{"compound": "ordered Hg₀.₅Zn₀.₅S", "space_group": "P3m1", "system": "(112̄0) facet, film thickness 8.0 Å", "method": "rev-vdW-DF2", "electron affinity [eV]": 4.66}
{"compound": "B₂O₃", "space_group": "R3̄c", "system": "ultrathin sheet, 2 layers thick", "method": "r2SCAN+rVV10", "electron affinity [eV]": 1.70}
{"compound": "ordered Cd₀.₅Hg₀.₅Se", "space_group": "P3m1", "system": "(112̄0) facet, film thickness 4.3 Å", "method": "GGA-PBEsol", "electron affinity [eV]": 3.92}
{"compound": "AsI₃", "space_group": "P3̄1m", "system": "ultrathin sheet, 3 layers thick", "method": "DFT-LDA", "electron affinity [eV]": 4.37}
{"compound": "orthorhombic tridymite (SiO₂)", "space_group": "C222₁", "system": "(110) facet, film thickness 4.4 Å", "method": "PBE+D3", "electron affinity [eV]": 2.84, "lab value": "SiO2 (amorphous): electron affinity = 0.9 eV (298 K)"}
{"compound": "TlInS₂-II", "system": "(112̄0) facet, film thickness 3.8 Å", "method": "HSE", "electron affinity [eV]": 3.76}
{"compound": "In₂GaAs₃", "space_group": "P3m1", "system": "(112̄0) facet, film thickness 6.4 Å", "method": "r²SCAN", "electron affinity [eV]": 4.48}
{"compound": "ordered AlP₀.₅Sb₀.₅", "space_group": "R3m", "system": "(112̄0) facet, film thickness 10.3 Å", "method": "HSE", "electron affinity [eV]": 4.41}